## GeO4Ti (P-42_1m), +1.6% biaxial strain parallel to (001), zero out-of-plane strain
GGA-PBE results
calculated bandgap: 1.5 eV

## Ge2IrNi3Si2 (Pm), under biaxial strain of +1% in the (001) plane
DFT-LDA results
mean density of states in a window of roughly ±0.2 eV centred on E_F: 0.283 states/eV per atom
energy difference ΔE with respect to the unstrained lattice: 2.313 meV atom⁻¹
avg. in-plane stress (+ = tension): 2.740 GPa

## AsGaInN (P3m1)
GGA-PBEsol results
mean density of states in a window of roughly ±0.2 eV centred on E_F: 0.120 states/eV per atom

## Mg7V (I4/mmm), under biaxial strain of -1.2% in the (110) plane
GGA-PBE results
net magnetization: 0.0 Bohr magnetons per atom